First-principles data

formula & space group & theory & energy relative to the I4/mmm structure [meV/atom] \\
\hline
Ta2O5 & Pmmn & optB88-vdW & -192.0 \\